Simulation summary

Task: estimate the DFT-r2SCAN result for Cl-decorated O vacancy near the interface of amorphous Al2O3 on amorphous SiO2 (1.2 Å into the amorphous Al2O3 from interface 1) (remark: one site in one model; includes a wider rearrangement of the stack; not checked against measurements).
Answer: binding energy of Cl relative to a free Cl atom (positive if bound), charge state +1 before and after binding 4.23 eV, binding energy of Cl relative to a free Cl atom (positive if bound), charge state 0 before and after binding 3.17 eV and Cl binding energy with E_F at the conduction band edge of a-Al2O3 (free-atom reference, positive = bound) 3.93 eV

Q: What does DFT-HSE06 give for an As dangling bond backed by one each of As, Ga and In, with an Cl atom added, near the interface of Al2O3 on As-terminated In0.5Ga0.5As(001) (1.3 Å into the In0.5Ga0.5As from interface 2, the lower As-terminated (001) face of In0.5Ga0.5As against Al2O3) (remark: one site in one model; the site was built around H, so may be tight; a lower structure may be missing; the passivant also bonds to other atoms; a nearby site is lower; a lower state of another sort isn't counted; not checked against measurements)?
A: The binding energy of Cl relative to a free Cl atom (positive if bound), charge state 0 before and after binding is 2.57 eV.

Q: What does DFT-HSE06 give for an O vacancy with added Cl near the interface of SiO2 on Si(001) (model 2) (0.8 Å into the Si from interface 1) (remark: one site in one model; the passivant doesn't stay bonded at the defect; not checked against measurements)?
A: The energy required to remove Cl as a free atom with E_F at the bottom of the Si conduction band is 2.10 eV.

Task: estimate the HISS result for a Si dangling bond (backed by two Si and one Ge, a centre of the Pb family) with added Cl near the interface of SiO2/Si0.5Ge0.5(001) strained to Si (0.9 Å into the Si0.5Ge0.5 from interface 1) (remark: one site in one model; the site was built around H, so may be tight; a lower structure may be missing; not checked against measurements).
Answer: binding energy of Cl relative to a free Cl atom (positive if bound), charge state 0 before and after binding 3.86 eV, binding energy of Cl in the p-type limit (E_F at the Si0.5Ge0.5 VBM, free-atom reference, positive if bound) 3.86 eV, E_bind(Cl) (isolated-atom reference, exothermic positive, E_F at midgap of Si0.5Ge0.5) 3.86 eV and Cl binding energy E_b (free-atom reference, positive if bound, E_F at the Si0.5Ge0.5 CBM) 3.50 eV

Task: estimate the DFT-HSE06 result for a regular Si-Si bond with added Cl near the interface of Si4O5N2 on Si(001) (1.0 Å into the Si from interface 1) (remark: one site in one model; the defect moves or rebonds away from this site; its rebonding leaves an atom further out short of a bond; not checked against measurements).
Answer: binding energy of Cl relative to a free Cl atom (positive if bound), charge state 0 before and after binding 1.41 eV

Task: estimate the DFT-r2SCAN result for an O vacancy with added Cl near the interface of orthorhombic Hf0.5Zr0.5O2(100) on amorphous Al2O3 (0.0 Å into the amorphous Al2O3 from interface 1) (remark: one site in one model; not checked against measurements).
Answer: binding energy of Cl relative to a free Cl atom (positive if bound), charge state +1 before and after binding 3.03 eV, binding energy of Cl relative to a free Cl atom (positive if bound), charge state 0 before and after binding 2.36 eV, binding energy of Cl relative to a free Cl atom (positive if bound), charge state -1 before and after binding 2.55 eV and binding energy (positive if bound) relative to a free Cl atom (Fermi level at the CBM of orthorhombic Hf0.5Zr0.5O2) 2.50 eV